DFT results

Calculations on a (001) slab of NbPS (space group No. 71) (6.0 Å slab) with PBE yield a specific surface energy of 1.31 J m-2.
Calculations on a (0001) slab of C40 TaGe2 (4.5 Å slab) with r2SCAN+rVV10 (remark: doubtful: it includes the strain energy of another functional's geometry) yield a specific surface energy of 1.91 J m-2.
Calculations on the (111) surface of fluorite-type SrCl2 (space group Fm-3m) (4.0 Å film) with PBEsol yield a specific surface energy of 0.22 J m-2.
With PBE, we obtain for the (11-20) surface of GaAlN2 (space group R-3m) (4.4 Å film) a specific surface energy of 2.55 J m-2.
Calculations on the (11-20) surface of BaAgAs (space group P63/mmc) (11.4 Å film) with PET-MAD-S 1.6 (machine-learned potential) yield a specific surface energy of 0.79 J m-2.
Calculations on a (110) slab of fluorite-type CoSi2 (space group No. 225) (9.4 Å slab) with PBE (remark: doubtful: it includes the strain energy of another functional's geometry) yield a specific surface energy of 1.70 J m-2.
With LDA, we obtain for a (001) slab of MnP (space group No. 62) (5.8 Å slab) a specific surface energy of 2.61 J m-2.
Calculations on a (010) slab of ordered Hf0.4Zr0.6N (space group No. 71) (9.1 Å slab) with PBEsol yield a specific surface energy of 1.71 J m-2.
With PBE, we obtain for a (100) slab of Ni2B (space group No. 140) (7.5 Å slab) a specific surface energy of 2.62 J m-2.
With PBE, we obtain for the (11-20) surface of Ga2CO (space group P3m1) (6.7 Å film) a specific surface energy of 1.04 J m-2.
Calculations on the (10-10) surface of Ba4HgCdSn2 (space group R-3m) (3.5 Å film) with PBE yield a specific surface energy of 0.46 J m-2.
Calculations on the (10-10) surface of InGaAl2O6 (space group P-3m1) (5.5 Å film) with PBEsol yield a specific surface energy of 1.00 J m-2.